DFT results

SiH3 on the Si-terminated TiSi2(111) slab (Strukturbericht C54, initial Ti adatom density 17.6 per nm²), cell cross-section 1.36 nm^2
functional: rev-vdW-DF2
remark: the program warned about an electronic state; an adsorbed state may be short-lived
q_Bader(ads): -1.28 e
adsorbate-induced work function change: 0.13 eV
harmonic ν_max of the adsorbate: 1688 cm^-1

CHF3 adsorbed on fluorinated β-Ga2O3(010), with 2.9 terminal F and 8.7 bridging F per nm², coverage 0.73 per nm², intact
functional: r2SCAN+rVV10
remark: the surface is metastable, as it has a lower form
total Bader charge summed over the adsorbate atoms, net of nuclear charge: 0.01 e
change in vacuum level on adsorption: -0.23 eV

EtOH adsorbed on α-cristobalite SiO2(101) with 4.9 Si-CH3 per nm², 0.61 intact molecules per nm²
functional: r2SCAN+rVV10
total Bader charge summed over the adsorbate atoms, net of nuclear charge: -0.01 e
change in vacuum level on adsorption: 0.02 eV

NH3 adsorbed on aminated monoclinic HfO2(001), with 3.8 bridging NH2 and 3.8 bridging OH per nm², coverage 0.95 per nm², intact
functional: r2SCAN+rVV10
remark: the surface is metastable, as it has a lower form
total Bader charge summed over the adsorbate atoms, net of nuclear charge: 0.06 e
change in vacuum level on adsorption: -0.60 eV

CHC(CF3)O adsorbed on Ir(111)
functional: rev-vdW-DF2
q_Bader(ads): -0.46 e
work function change upon adsorption at one adsorbate per 1.03 nm²: 0.03 eV
harmonic ν_max of the adsorbate: 2991 cm^-1

atomic Cl adsorbed on Si0.5Ge0.5(100), with OH on each dimer's Si and H on its Ge, on alternate sides of the row, 0.82/nm² coverage
functional: r2SCAN+rVV10
remark: one random arrangement of the alloy; a bond of the surface opens
total Bader charge summed over the adsorbate atoms, net of nuclear charge: -0.80 e
change in vacuum level on adsorption: 0.07 eV
size of the Hirshfeld-partitioned spin moment on the adsorbed species: 0.00 μB

HCHO on clean Rh(111), 1.01 intact molecules per nm²
functional: r2SCAN+rVV10
total Bader charge summed over the adsorbate atoms, net of nuclear charge: -0.46 e
work function shift upon adsorption: -0.19 eV

Cp adsorbed on Si-terminated CoSi2(111) precovered with 2.0 Co(Cp) per nm², 1.49 nm² cell
functional: rev-vdW-DF2
q_Bader(ads): -0.65 e
adsorbate-induced work function change: 0.30 eV
harmonic ν_max of the adsorbate: 3137 cm^-1

N2H4 adsorbed on the Ru(0001) surface precovered with 9.8 × 10^14 NH/cm², cell cross-section 1.02 nm^2
functional: rev-vdW-DF2
remark: the layer rearranges into a higher form than its reference, and a lower one may exist
q_Bader(ads): 0.06 e
adsorbate-induced work function change: -0.23 eV
harmonic ν_max of the adsorbate: 3390 cm^-1

BF3 adsorption complex on O-terminated TiN(111), with the O overlayer continuing the N sublattice at 1 ML and one third of its atoms bonded to H, 1.08 intact molecules per nm²
functional: r2SCAN+rVV10
remark: an idealized termination
total Bader charge summed over the adsorbate atoms, net of nuclear charge: -0.05 e
work function shift upon adsorption: 1.51 eV

c-CH2CHCHCHCHCH/Mo(111)
functional: rev-vdW-DF2
q_Bader(ads): -0.83 e
work function change upon adsorption at one adsorbate per 1.2 nm²: -0.39 eV
harmonic ν_max of the adsorbate: 3027 cm^-1

In(NMe2)3 adsorbed on hydroxylated α-Al2O3(0001), with 15.3 bridging OH per nm², 0.73 intact molecules per nm²
functional: r2SCAN+rVV10
total Bader charge summed over the adsorbate atoms, net of nuclear charge: 0.09 e
change in vacuum level on adsorption: 0.05 eV

Al(CH3)3 adsorbed on Al-terminated θ-CuAl2(001) precovered with 8.2 Cl per nm², 1.46 nm² cell
functional: rev-vdW-DF2
remark: the surface itself rearranges
q_Bader(ads): 0.10 e
adsorbate-induced work function change: -0.36 eV
harmonic ν_max of the adsorbate: 3096 cm^-1

Mo(NH)I adsorbed on the Mo/N-terminated (001) surface of β-Mo2N
functional: rev-vdW-DF2
remark: the program warned about an electronic state
q_Bader(ads): -0.59 e
work function change upon adsorption at one adsorbate per 1.08 nm²: -0.19 eV
harmonic ν_max of the adsorbate: 3404 cm^-1

AlMeCl2 adsorbed on Si(100)-(2×1), with one OH and one H on each dimer, and every OH on the same side of the row, coverage 0.85 per nm², intact
functional: r2SCAN+rVV10
remark: some Bader basins are ill defined
total Bader charge summed over the adsorbate atoms, net of nuclear charge: 0.02 e

CO on clean Ta(110), 0.81 intact molecules per nm²
functional: r2SCAN+rVV10
total Bader charge summed over the adsorbate atoms, net of nuclear charge: -1.69 e
work function shift upon adsorption: -0.04 eV

PF2 adsorbed on Si-terminated IrSi(011) (axes b < a < c)
functional: rev-vdW-DF2
q_Bader(ads): 0.12 e
work function change upon adsorption at one adsorbate per 1.57 nm²: 0.04 eV
harmonic ν_max of the adsorbate: 813 cm^-1

AlH3(N(CH3)3) adsorbed on Al-terminated RuAl(100) precovered with 14.9 Al per nm², cell cross-section 1.07 nm^2
functional: rev-vdW-DF2
remark: a bond is so stretched that an adsorbate may be little more than its pieces; an adsorbed state may be short-lived; the layer is metastable
q_Bader(ads): -0.20 e
adsorbate-induced work function change: -0.69 eV
harmonic ν_max of the adsorbate: 3045 cm^-1

Si-terminated MoSi2(10-11) slab (hexagonal bulk structure) with SiFCH3 adsorbed
functional: rev-vdW-DF2
q_Bader(ads): 0.04 e
work function change upon adsorption at one adsorbate per 1.07 nm²: -0.16 eV
harmonic ν_max of the adsorbate: 3032 cm^-1

PF2 adspecies on the Si termination of Mo5Si3(110)
functional: rev-vdW-DF2
q_Bader(ads): -0.41 e
work function change upon adsorption at one adsorbate per 1.01 nm²: 0.27 eV
harmonic ν_max of the adsorbate: 789 cm^-1

2,2,6,6-tetramethyl-3,5-heptanedione (enol) adsorbed on bare Co(0001), 0.68 intact molecules per nm²
functional: r2SCAN+rVV10
total Bader charge summed over the adsorbate atoms, net of nuclear charge: -0.80 e
work function shift upon adsorption: -1.14 eV
size of the Hirshfeld-partitioned spin moment on the adsorbed species: 0.28 μB

atomic O adsorbate/IrAl(110) (mixed Al/Ir termination)
functional: rev-vdW-DF2
q_Bader(ads): -1.44 e
work function change upon adsorption at one adsorbate per 1.02 nm²: 0.05 eV
harmonic ν_max of the adsorbate: 493 cm^-1

atomic C adsorbate/CoSi(100) (mixed Co/Si termination)
functional: rev-vdW-DF2
remark: the surface itself rearranges
q_Bader(ads): -1.89 e
work function change upon adsorption at one adsorbate per 1.17 nm²: 0.02 eV
harmonic ν_max of the adsorbate: 859 cm^-1